First-principles data

Pt4Si in P4/nmm, tetragonal, (100) slab, d_slab = 5.9 Å / BLYP (remark: doubtful: it includes the strain energy of another functional's geometry) / surface energy 1.19 J/m²
UIr2Si2 in P4/nmm, tetragonal, (100) slab, d_slab = 6.1 Å / PBEsol (remark: not the ground state) / surface energy 2.18 J/m²
LaScC in Pmmn, orthorhombic, (010) slab, d_slab = 4.6 Å / r2SCAN+SOC (remark: doubtful: it includes the strain energy of another functional's geometry) / surface energy 0.94 J/m²
Y4SnC2Bi in P-6m2, hexagonal, (11-20) slab, d_slab = 9.0 Å / PBEsol / surface energy 1.29 J/m²
Ca2ZnO3 in Immm, orthorhombic, (010) slab, d_slab = 14.0 Å / MACE-MPA-0 (machine-learned potential) / surface energy 0.60 J/m²
rock salt tin selenide in Fm-3m, cubic, (001) slab, d_slab = 14.9 Å / PBEsol+SOC (remark: doubtful: it includes the strain energy of another functional's geometry) / surface energy 0.26 J/m²
In4AlAs3Sb2 in Cm, monoclinic, (010) slab, d_slab = 8.7 Å / r2SCAN / surface energy 0.51 J/m²
ZrNbAlC in P-6m2, (11-20) surface, 7.9 Å film / LDA (remark: doubtful: it includes the strain energy of another functional's geometry) / surface energy 2.61 J/m²
manganese aluminum (MnAl) in P4/mmm, tetragonal, (101) slab, d_slab = 10.7 Å / PBEsol / surface energy 2.01 J/m²
Cs2Sb in Pnma, (010) surface, 9.5 Å film / r2SCAN+D3(BJ)-ATM / surface energy 0.32 J/m²
AgAl in Fd-3m, (001) surface, 6.0 Å film / HSE06 (remark: doubtful: it includes the strain energy of another functional's geometry) / surface energy 0.99 J/m²
MgZnIn in P-6m2, hexagonal, (11-20) slab, d_slab = 11.6 Å / r2SCAN+SOC / surface energy 0.66 J/m²